## PtNiSi2 (Pmc21)
r2SCAN results
resistivity at 300 K: 16 μΩ cm

## VW2Se4Te2 (P3m1)
HSE06 results
magnetic moment: 0.1 μB/atom

## Sn2Ag3Au3 (P-6m2)
TM results
formation energy: -0.1 eV/atom

## In2Sc3LuN6 (P3m1)
PET-OMat-S (machine-learned potential) results
formation energy: -1.2 eV/atom

## VAu3Te4 (P-43m), fixed Ag3VTe4 cell
r2SCAN results
lowest optical phonon at the zone centre (negative if imaginary): 34.79 cm⁻¹

## LaY (P-3m1)
PBEsol results
resistivity times mean free path, ρλ (along c): 9.658 10⁻¹⁶ Ω m²
Poisson's ratio (Hill average): 0.287
longitudinal speed of sound in a polycrystal: 3.109 km/s
transverse speed of sound in a polycrystal: 1.698 km/s
elastic Debye temperature: 176.1 K

## GaCuSrN (P4/nmm)
PET-MAD-S 1.6 (machine-learned potential) results
lowest optical phonon at the zone centre (negative if imaginary): 77.66 cm⁻¹

## Pt2B (P4/mmm)
HSE06 results
calculated band gap: 0.0 eV

## Zn4SSe2Te (I-42m), -2% uniaxial strain along [001]
HSE06 results
calculated smallest direct gap: 2.305 eV
energy relative to the unstrained cell: 1.559 meV/atom
uniaxial stress, positive in tension: -0.941 GPa

## CdBaAsH (P4/nmm)
PBEsol results
bulk modulus: 40 GPa

## AlMoV4 (P4/mmm)
HISS results
lowest optical phonon at the zone centre (negative if imaginary): 42.71 cm⁻¹

## PbZrHf2Se8 (P3m1)
HSE06+D3(BJ) results
calculated band gap: 0.4 eV

## TiSiC2 (P-4m2), uniaxially strained by -0.5% along [110]
PBEsol results
volume: 12 Å³/atom

## MoCu4 (I4/mmm)
HSE06 results
calculated band gap: 0.0 eV

## AlInP2 (P3m1), uniaxially strained by -1.5% along [0001]
PBEsol on HSE06 bands + SOC results
electron mobility at 300 K (mean over directions): 114.2 cm²/(V s)
electron mobility at 300 K (along the stress): 81.95 cm²/(V s)
electron mobility at 300 K (across the stress, on average): 130.3 cm²/(V s)
hole mobility at 300 K (mean over directions): 145.6 cm²/(V s)
hole mobility at 300 K (along the stress): 83.06 cm²/(V s)
hole mobility at 300 K (across the stress, on average): 176.9 cm²/(V s)
expt.: Al0.5In0.5P (alloy, F-43m): electron mobility = 400 cm²/(V s) (1e+17 carriers per cm³, 300 K, n-type, Se-doped)

## WTiRh6 (P-6m2)
r2SCAN results
volume: 14 Å³/atom